{"compound": "Heusler Rh2MnGe", "space_group": "Fm-3m", "system": "(331) surface", "method": "r2SCAN", "surface energy [J/m2]": 1.7}
{"compound": "ZrNiAs", "space_group": "Pnma, No. 62", "method": "PBEsol", "energy of formation [eV/atom]": -1.0}
{"compound": "Y2(AsO4)(PO4)", "space_group": "I-4m2, No. 119", "method": "r2SCAN", "density [g/cm³]": 4.54, "energy above competing phases [meV/atom]": 6, "cohesive energy [eV/atom]": 6.06}
{"compound": "Cs2Rb2Ge4Nb2O15", "space_group": "C2, No. 5", "method": "r2SCAN", "volume [Å³/atom]": 17}
{"compound": "KZr2N3", "space_group": "I4/mmm, No. 139", "method": "r2SCANh", "theoretical band gap [eV]": 2.2}
{"compound": "ThGe2", "space_group": "Cmcm, No. 63", "method": "r2SCAN", "density [g/cm³]": 8.85, "energy above competing phases [meV/atom]": 23, "cohesive energy [eV/atom]": 5.22, "states at Fermi level [per eV per atom]": 0.33, "experiment": "density = 8.64 g/cm³ (ZrSi2 type, pycnometry)"}
{"compound": "YAlBr6", "space_group": "P-1", "method": "r2SCAN", "density [g/cm³]": 3.03, "energy above competing phases [meV/atom]": 6, "cohesive energy [eV/atom]": 3.66}
{"compound": "Sr2Ca(BO3)2", "space_group": "C2/m, No. 12", "method": "an estimate of Ce³⁺'s light (r2SCAN+U ΔSCF and a learned potential's force constants)", "estimated Stokes shift of Ce³⁺ [eV]": 0.56, "estimated width of each of Ce³⁺'s two emission bands at 300 K [meV]": 323}
{"compound": "Ti5Re3Cd2", "space_group": "P4mm", "method": "r2SCAN+rVV10", "remark": "the magnetic order is undecided", "largest atomic moment [μB]": 0.55, "magnetisation [T]": 0.10, "size of the spin polarisation at Fermi level [%]": 17, "lead of parallel spins over the best other order [meV per magnetic atom]": 0.0}
{"compound": "Pd2ZnAl", "space_group": "Fm-3m, No. 225", "system": "interstitial H", "method": "r2SCAN", "remark": "in a cell of 16 atoms", "binding energy of one added H atom [eV]": -0.92, "volume that one added H atom takes up [Å³]": 4.2}
{"compound": "Mg4Rh7P6", "space_group": "Im-3m, No. 229", "system": "(111)-oriented surface", "method": "RPBE", "adsorption energy of O by RPBE [eV]": 0.16, "adsorption energy of CO by RPBE [eV]": -1.07, "adsorption energy of O less that of CO by RPBE [eV]": 1.23}
{"compound": "La3SnO", "space_group": "Pm-3m, No. 221", "method": "r2SCAN+rVV10", "bulk modulus [GPa]": 78}
{"compound": "NbRh4Zn5", "space_group": "Cmmm, No. 65", "system": "(100)-oriented surface", "method": "learned potential, on a structure that it relaxed and DFT didn't", "adsorption energy of CO by a learned potential, on a structure that it relaxed and DFT didn't [eV]": -1.65}
{"compound": "Ca8Mn15BeP16", "space_group": "P1, No. 1", "method": "r2SCAN", "bulk modulus [GPa]": 65}
{"compound": "Hf9V11Si10", "space_group": "Pmm2, No. 25", "method": "r2SCAN", "net moment [μB/atom]": 0.0}
{"compound": "AuI", "space_group": "Cmcm", "system": "(311) surface", "method": "r2SCAN+rVV10", "remark": "perhaps lowered by a distortion", "surface energy [J/m2]": 0.1}
{"compound": "SrV2O6", "space_group": "Pbcn, No. 60", "method": "r2SCAN", "net moment [μB/atom]": 0.0}
{"compound": "VAl4", "space_group": "P21/m", "system": "no spin", "method": "r2SCAN", "energy of formation [eV/atom]": -0.2}
{"compound": "Zr3Ta2BeGa3", "space_group": "P63/mcm, No. 193", "system": "(0001)-oriented surface", "method": "PBEsol", "work function [eV]": 3.9}
{"compound": "L21 Ru2FeSn", "method": "r2SCAN", "net moment [μB/atom]": 1.1, "experiment": "saturation moment per atom = 0.825 μB (Heusler, 77 K, in a field of 7 kOe)"}
{"compound": "Lu15NiScTi7O40", "space_group": "P1, No. 1", "method": "r2SCAN", "energy of formation [eV/atom]": -3.5}
{"compound": "Sc2GeS4", "space_group": "Ima2", "method": "r2SCAN", "shear modulus [GPa]": 35, "Young's modulus [GPa]": 85}
{"compound": "AgTiTaO5", "space_group": "C2/m, No. 12", "method": "r2SCAN", "net moment [μB/atom]": 0.0}
{"compound": "Hg2Al2S5", "space_group": "C2, No. 5", "system": "(10-1)-oriented surface", "method": "r2SCAN", "ionization energy [eV]": 6.7}